r2SCAN on HSE06 geometries predicts that the Ti-S pair (Ti_Hf–S_O) in baddeleyite-type HfO2 (charge -1, spin 1/2, on the O site with 3 Hf at a mean 2.08 Å, about C1 symmetry, nucleus: O with 3 Hf at 2.04 to 2.12 Å, 2.97 Å from the atom with the most spin) has a ¹⁷O quadrupole coupling constant of 2.51 MHz and a net spin within the atom's Voronoi cell of 0.014 electrons.
r2SCAN on PBEsol geometries gives randomly placed Zr atoms on Rh sites in cubic Rh in Fm-3m, cubic (defect-to-lattice-site ratio 12.0:100) an approximate percentage of the projected density of states at EF on Rh atoms of 97 % and an approximate percentage of the projected density of states at EF on Zr atoms of 3 %.
ωB97M-V/SMD//B3LYP-D4 predicts that the Cl2-induced oxidation in water of the Si–Ge linkage in a SiH2(GeH3)–GeH3 cluster representing SiGe (concerted oxidation with 3 additional explicit waters, etchant concentration 1 mol L⁻¹) (remark: this method missed its lab check; ωB97M-V's barriers for Ge and SiGe are far above those from measured etch rates) has a contribution of the gas-phase electronic energy to Δ‡G at T = 25 °C of 97.4 kJ mol⁻¹, a contribution of implicit solvation to the free energy of activation at 25 °C of -47.5 kJ mol⁻¹, a zero-point energy contribution to the Gibbs free energy of activation at 25 °C of 5.2 kJ mol⁻¹, a thermal enthalpy component of the free energy barrier at 25 °C of 2.2 kJ mol⁻¹ and an entropic contribution (−TΔS‡) to the Gibbs free energy of activation at 25 °C of 49.5 kJ mol⁻¹.
PBE0-D3(BJ)//ωB97X-D3(BJ) predicts that the gas-phase protolysis Pt(MeCp)(CH3)2I + HI → Pt(MeCp)(CH3)I2 + CH4 (remark: the same calculation in ωB97M-V missed its lab check on activation energies) has a H(TS) − ΣH(isolated starting reactants) at 298 K for step 2 of 2 on the singlet path of 91.9 kJ mol⁻¹.
HSE06 (partly with r2SCAN force constants) + T-matrix and Boltzmann transport predicts that a Ni-for-Al substitution in wurtzite AlN (charge state -1, 2 unpaired electrons, free-carrier scattering neglected, defect concentration 1 × 10²⁰ cm⁻³) (remark: the same calculation in r2SCAN missed its lab check on dopants that give free carriers; the defect's scattering is probably a little low; leaves out scattering by the defect's spin or reorientation; from a small supercell, whose images affect the defect strongly; the force constants are rough) has a defect contribution to the mean phonon scattering rate at 2 THz of 6.6 ns⁻¹, a defect contribution to the mean phonon scattering rate at 3 THz of 150 ns⁻¹, a defect contribution to the mean phonon scattering rate at 4 THz of 160 ns⁻¹, a defect contribution to the mean phonon scattering rate at 6 THz of 130 ns⁻¹, a defect contribution to the mean phonon scattering rate at 8 THz of 88 ns⁻¹ and a defect contribution to the mean phonon scattering rate at 12 THz of 96 ns⁻¹.
RPBE//rev-vdW-DF2 predicts that SiH2Cl2 adsorbed on Si-terminated PtSi(011) (axes b < a < c) precovered with 4.4 PF3 per nm² (slab area 1.58 × 10⁻¹⁴ cm² per cell) (remark: the same calculation in rev-vdW-DF2 missed its lab check on clean surfaces; the layer has a lower arrangement that the search missed; the search may have missed a lower arrangement of the layer) has a binding energy to the surface (negative if bound) of 0.10 eV and a change in adsorption energy relative to the clean surface (positive = weaker binding) of -0.13 eV.
HSE gives a near-interface N dangling bond with two Si back bonds for Si3N4 on polar-oriented Al0.25Ga0.75N (5.4 Å inside a-Si3N4, from interface 1, the metal face (0001) of Al0.25Ga0.75N against Si3N4) (remark: one site in one model; this method missed its lab check) a defect transition level (+1/0) above EV of Al0.25Ga0.75N of 1.75 eV and a defect transition level (0/-1) above EV of Al0.25Ga0.75N of 1.95 eV.
HSE06 on r2SCAN geometries predicts that an O atom (bonded to 3 Ga; to 3 Ga and 1 Zn without the defect; 2.04 Å from the defect) at interstitial H (charge +1; as a hydroxyl; nearest metals Ga at 2.3 Å, Zn at 2.5 Å, Zn at 2.5 Å, Ga at 2.9 Å and Ga at 3.1 Å) in amorphous Ga-Zn oxide (Ga:Zn = 2:1) (remark: such values missed their lab check; a learned potential made the glass) has a ¹⁷O quadrupolar coupling constant C_Q of 4.69 MHz.
HSE predicts that a B-for-Ga substitution in luzonite Ga3AlAs4 (atomically ordered alloy, each species in equilibrium with its pure elemental phase) (remark: not checked against measurements) has an energy of defect formation with the Fermi level at the gap centre of 1.72 eV, an equilibrium charge state for a mid-gap Fermi level of 0.00 e and a formation energy at the VBM for charge state 0 of 1.72 eV.
r2SCAN with half a core hole predicts that an O atom (neighbours In at 2.13 Å (which has 5 O), In at 2.21 Å (5 O), In at 2.22 Å (6 O), In at 2.23 Å (6 O)) in amorphous In-Zn-O with In:Zn = 5:1 (quenched sample no. 7, free of defects, convolved with a 1 eV broadening function, energies calibrated on the observed peak of ZnO) (remark: not checked against measurements; a learned potential made the glass) has an O K-edge absorption cross section at the 1st of 2 peaks of 1.39 Mb and a σ_peak (O K-edge, 2nd of 2 peaks) of 0.93 Mb.
r2SCAN+rVV10 gives the reaction Si-CH3 + HBr → Si-Br + CH4 of one molecule with one Si-CH3 bond in organosilicate glass (SiCOH) with CH3/Si = 1/3 (Si30C10O55H30 model) (product state for one representative 1.83 Å Si–C bond, attacked Si initially coordinated by 3 O and 1 C, leaving C by 3 H and 1 Si at 110°, 111° and 111° to that bond) (remark: the glass is a bond-switching model) a Si(attacked)–Br(molecule) distance of 2.20 angstrom.
HISS gives an O vacancy near the interface of orthorhombic Hf0.5Zr0.5O2(100) on amorphous Al2O3 (3.3 Å into the orthorhombic Hf0.5Zr0.5O2 from interface 1, at a site bonded to 1 Hf + 2 Zr) (remark: one site in one model; the same calculation in HSE06 missed its lab check) an ε(+2/+1) − E_VBM (orthorhombic Hf0.5Zr0.5O2) of 4.43 eV, an ε(+1/0) − E_VBM (orthorhombic Hf0.5Zr0.5O2) of 4.96 eV and an ε(0/-2) − E_VBM (orthorhombic Hf0.5Zr0.5O2) of 5.94 eV.